Calculated properties

At the PBEsol on HSE06 geometries level, Cl on N's site in wurtzite AlN in P63mc (charge +1, spin 1/2, about Cs symmetry, nucleus: Al with 4 N at 1.85 to 1.92 Å, 4.84 Å from the atom with the most spin) (remark: the isotropic part lacks core polarization) shows an isotropic ²⁷Al hyperfine coupling a of 29.8 MHz and an axial ²⁷Al hyperfine coupling b (A∥ = a + 2b) of 1.00 MHz.

According to DD-PBE0 on HSE06 geometries, a missing Al atom in alpha-aluminium oxide (charge -1, spin 1, about C1 symmetry, nucleus: Al with 6 O at 1.84 to 1.99 Å, 1.87 Å from the atom with the most spin, mean of 2 alike) (remark: the isotropic part lacks core polarization) has an isotropic ²⁷Al hyperfine coupling a of -10.2 MHz and an axial ²⁷Al hyperfine coupling b (A∥ = a + 2b) of 0.67 MHz.

According to DD-PBE0 on HSE06 geometries, an Al atom occupying a Ti lattice site in antiferrodistortive strontium titanium oxide (charge 0, spin 1/2, about C1 symmetry, nucleus: Al with 6 O at 1.88 to 1.95 Å, part of the defect, 1.92 Å from the atom with the most spin) (remark: this charge is never the stable one; some of the distortion may be the host's own; the isotropic part lacks core polarization) has an isotropic ²⁷Al hyperfine coupling a of -17.8 MHz and an axial ²⁷Al hyperfine coupling b (A∥ = a + 2b) of 0.74 MHz.

According to hybrid DFT (HSE06), Al on Zr's site in HfZrO4 in Pc (polar orthorhombic phase, Hf and Zr in alternate (001) planes, charge 0, spin 1/2, about C1 symmetry, nucleus: Al with 6 O at 1.92 to 2.00 Å, part of the defect, 1.97 Å from the atom with the most spin) (remark: a lower, rearranged state exists; the isotropic part lacks core polarization) has an isotropic ²⁷Al hyperfine coupling a of -24.8 MHz and an axial ²⁷Al hyperfine coupling b (A∥ = a + 2b) of 0.96 MHz.

According to DD-PBE0 on HSE06 geometries, Al on Ti's site next to a vacancy of O in anatase TiO2 in I41/amd (charge +2, spin 1/2, about C1 symmetry, nucleus: Al with 5 O at 1.77 to 1.86 Å, part of the defect, 5.69 Å from the atom with the most spin) (remark: the defect's images may have set the spin's place; the isotropic part lacks core polarization) has an isotropic ²⁷Al hyperfine coupling a of -0.16 MHz and an axial ²⁷Al hyperfine coupling b (A∥ = a + 2b) of 0.09 MHz.

According to PBEsol on HSE06 geometries, a B atom occupying a Si lattice site neighboring an Al atom occupying a Si lattice site in α-quartz silicon dioxide (charge -1, spin 1/2, about C1 symmetry, nucleus: Al with 4 O at 1.70 to 1.84 Å, part of the defect, 1.84 Å from the atom with the most spin) (remark: HSE06, which gave the structure, may spread the hole too far; the isotropic part lacks core polarization) has an isotropic ²⁷Al hyperfine coupling a of -21.6 MHz and an axial ²⁷Al hyperfine coupling b (A∥ = a + 2b) of 0.96 MHz.

According to DD-PBE0 on HSE06 geometries, Al on Si's site next to interstitial H in Si2N2O in Cmc21 (charge -1, spin 1/2, about C1 symmetry, nucleus: Al with 1 O at 1.71 Å and 3 N at 1.83 to 1.84 Å, part of the defect, 3.29 Å from the atom with the most spin) (remark: this charge is never the stable one; the isotropic part lacks core polarization) has an isotropic ²⁷Al hyperfine coupling a of -1.30 MHz and an axial ²⁷Al hyperfine coupling b (A∥ = a + 2b) of 0.47 MHz.

At the hybrid DFT (HSE06) level, an interstitial Fe atom neighboring Al on a lattice site in diamond cubic silicon in No. 227 (charge +1, spin 2, about Cs symmetry, nucleus: Al with 4 Si at 2.37 to 2.51 Å and 1 Fe at 2.45 Å, part of the defect, 2.45 Å from the atom with the most spin) (remark: the isotropic part lacks core polarization) shows an isotropic ²⁷Al hyperfine coupling a of -5.40 MHz and an axial ²⁷Al hyperfine coupling b (A∥ = a + 2b) of 1.56 MHz.